DFT results

compound, system, functional, remark, result
amorphous InGaZnO4 of low density (5.24 g/cm³), "O atom (neighbours Ga at 1.86 Å (which has 4 O), Zn at 1.94 Å (4 O), In at 2.21 Å (6 O)), defect-free, quenched sample 5", LAK ΔSCF on r2SCAN geometries, not checked against measurements; a learned potential made the glass, core-level O 1s binding-energy shift (relative to its element's mean in the defect-free film) -0.06 eV
amorphous SiO₂ surface with OH at an areal density of 4.1 nm⁻², "O atom (in O2S; bonded to S, and to Si of the surface; accepting an H bond from O) of reacted SO2 (inserted into a surface Si-O bond), at a coverage of 0.69/nm²", HSE06 ΔSCF on r2SCAN+rVV10 geometries, "not checked against measurements; one small patch, and a learned potential made the glass; the surface is metastable, as it has a lower form; other products may be lower", core-level O 1s binding-energy shift (relative to O bonded to S in gaseous SO2) -0.82 eV